Within r²SCAN+rVV10, an unsupported 8-cation-layer (110) slab cleaved from ferroelectric o-Hf0.5Zr0.5O2 (Pca21) (polar axis c, Hf and Zr in alternate planes, with 1 × (3 O replaced by 2 N) on each face per 37 Å² cell) (remark: not checked against measurements) is found to have a change from the bulk in the spacing between cation layers 7 and 8 (counted from the face with the higher vacuum level) of -9.3 %.